Simulation summary

compound & space group & system & theory & remark & result \\
\hline
NiSi2 & #225 & Cu impurity, rich limits set by the pure elements or spontaneous vacancies, ignoring other compounds & PBEsol on r2SCAN geometries & the same calculation in r2SCAN missed its lab check; this route is in doubt & equilibrium activation energy Q for diffusion via Ni vacancies in the Ni-rich limit, measured from its lowest-energy site 8.39 eV; activation energy for Ni-vacancy-mediated diffusion at equilibrium under Si-rich conditions, referenced to the most stable site 5.00 eV \\
Ni2Al3 & #164 & Fe impurity, rich limits set by the pure elements or spontaneous vacancies, ignoring other compounds & DFT (r2SCAN) & this method missed its lab check; this route is in doubt & equilibrium activation energy Q for diffusion via Ni vacancies in the Ni-rich limit, measured from its lowest-energy site 5.47 eV; activation energy for Ni-vacancy-mediated diffusion at equilibrium under Al-rich conditions, referenced to the most stable site 2.86 eV \\
NiSi & #62 & Ir impurity, rich limits set by the pure elements or spontaneous vacancies, ignoring other compounds & optB86b-vdW on r2SCAN geometries & the same calculation in r2SCAN missed its lab check & equilibrium activation energy Q for diffusion via Ni vacancies in the Ni-rich limit, measured from its lowest-energy site 4.63 eV; activation energy for Ni-vacancy-mediated diffusion at equilibrium under Si-rich conditions, referenced to the most stable site 3.65 eV \\